{"formula": "RbSrBO3", "sg": "#194", "xc": "r²SCAN", "shear elastic modulus [GPa]": 20, "tensile modulus [GPa]": 55}
{"formula": "Ba4Fe4O11", "sg": "#1", "xc": "r2SCAN+U", "shear elastic modulus [GPa]": 54, "tensile modulus [GPa]": 139}
{"formula": "YbPdSn2", "sg": "Cmcm", "xc": "r²SCAN", "shear elastic modulus [GPa]": 28, "tensile modulus [GPa]": 73.5}
{"formula": "HgCd2Te3", "sg": "Cc", "xc": "r2SCAN+rVV10", "shear elastic modulus [GPa]": 13, "tensile modulus [GPa]": 37}